amorphous InGaZnO4 of low density (4.75 g/cm³), In atom (neighbours O at 2.02, 2.05, 2.09, 2.19 and 2.28 Å; nearest metal Ga at 2.93 Å; 3.17 Å from the defect) at interstitial H (charge +1; as a hydroxyl; nearest metals Zn at 2.4 Å, In at 2.5 Å, Zn at 2.8 Å, Zn at 2.9 Å and Ga at 3.2 Å)
functional: r2SCAN meta-GGA
remark: such values missed their lab check, which had only other elements; a learned potential made the glass; includes a lasting rearrangement of the glass
¹¹⁵In C_Q: -174 MHz
EFG tensor asymmetry: 0.88

amorphous In-Ga-Zn oxide (In:Ga:Zn = 4:2:3), In atom (bonded to 6 O at 2.14 to 2.32 Å), defect-free, quenched sample 1
functional: LAK on r²SCAN geometries
remark: such values missed their lab check, which had only other elements; a learned potential made the glass
¹¹⁵In C_Q: 182 MHz

amorphous oxide with a metal composition of In:Ga:Zn = 2:1:1, In atom (bonded to 5 O; to 6 O without the defect; 2.45 Å from the defect) at an O vacancy (charge +2; the missing O was bonded to 2 In and 1 Zn; nearest metals In at 2.5 Å, In at 2.5 Å, Zn at 2.6 Å, Ga at 2.7 Å and Ga at 3.4 Å)
functional: HSE06 on r²SCAN geometries
remark: such values missed their lab check, which had only other elements; a learned potential made the glass; the sign means little, as η is near 1
¹¹⁵In C_Q: -306 MHz

amorphous oxide with a metal composition of In:Ga:Zn = 1:1:2, In atom (bonded to 5 O at 2.08 to 2.21 Å), pristine structure from quench run 2
functional: LAK on r²SCAN geometries
remark: such values missed their lab check, which had only other elements; a learned potential made the glass
¹¹⁵In C_Q: -106 MHz

amorphous oxide with a metal composition of In:Ga:Zn = 3:1:1, In atom (bonded to 6 O at 2.11 to 2.29 Å), pristine structure from quench run 4
functional: r²SCAN with semicore states
remark: such values missed their lab check, which had only other elements; a learned potential made the glass
¹¹⁵In C_Q: 142 MHz

amorphous InGaO_x (In/Ga = 1/1), In atom (bonded to 6 O; 3.23 Å from the defect) at an O vacancy (charge 0; the missing O was bonded to 1 In and 2 Ga; nearest metals Ga at 1.6 Å, In at 1.6 Å, Ga at 2.7 Å, Ga at 3.0 Å and In at 3.2 Å)
functional: HSE06 on r²SCAN geometries
remark: such values missed their lab check, which had only other elements; a learned potential made the glass; the sign means little, as η is near 1
¹¹⁵In C_Q: 195 MHz

amorphous InZnO_x (In/Zn = 1/2), In atom (bonded to 5 O; 2.75 Å from the defect) at interstitial H (charge -1; as a hydroxyl; nearest metals Zn at 2.3 Å, Zn at 2.4 Å, Zn at 2.5 Å, In at 2.8 Å and Zn at 3.0 Å)
functional: r2SCAN meta-GGA
remark: such values missed their lab check, which had only other elements; a learned potential made the glass; metals trap two of the electrons, and in HSE06 such forms are almost never as stable as charge +1
¹¹⁵In C_Q: 80 MHz
EFG tensor asymmetry: 0.61

amorphous In-Zn oxide (In:Zn = 1:1), In atom (bonded to 5 O at 2.07 to 2.18 Å), defect-free, quenched sample 3
functional: HSE06 on r²SCAN geometries
remark: such values missed their lab check, which had only other elements; a learned potential made the glass
¹¹⁵In C_Q: 294 MHz

amorphous oxide with a metal composition of In:Ga:Zn = 3:1:2, In atom (bonded to 6 O at 2.08 to 2.32 Å), pristine structure from quench run 4
functional: r²SCAN with semicore states
remark: such values missed their lab check, which had only other elements; a learned potential made the glass
¹¹⁵In C_Q: -156 MHz

amorphous oxide with a metal composition of In:Ga:Zn = 4:1:1, In atom (bonded to 5 O at 2.04 to 2.21 Å), pristine structure from quench run 1
functional: r²SCAN with semicore states
remark: such values missed their lab check, which had only other elements; a learned potential made the glass
¹¹⁵In C_Q: 143 MHz

amorphous oxide with a metal composition of In:Ga:Zn = 2:1:2, In atom (neighbours O at 2.06, 2.08, 2.13, 2.20 and 2.28 Å; nearest metal Zn at 3.10 Å; 2.53 Å from the defect) at interstitial H (charge +1; as a hydroxyl; nearest metals In at 2.5 Å, Zn at 2.7 Å, In at 2.8 Å, Ga at 2.9 Å and In at 3.1 Å)
functional: HSE06 on r²SCAN geometries
remark: such values missed their lab check, which had only other elements; a learned potential made the glass; the sign means little, as η is near 1
¹¹⁵In C_Q: 357 MHz
EFG tensor asymmetry: 1

amorphous oxide with a metal composition of In:Ga:Zn = 2:1:3, In atom (bonded to 5 O; 3.95 Å from the defect) at an O vacancy (charge +2; the missing O was bonded to 1 In, 1 Ga and 2 Zn; nearest metals Zn at 1.8 Å, In at 2.1 Å, Zn at 2.5 Å, Ga at 2.7 Å and Zn at 3.1 Å)
functional: r2SCAN meta-GGA
remark: such values missed their lab check, which had only other elements; a learned potential made the glass; includes a lasting rearrangement of the glass
¹¹⁵In C_Q: -107 MHz
EFG tensor asymmetry: 0.72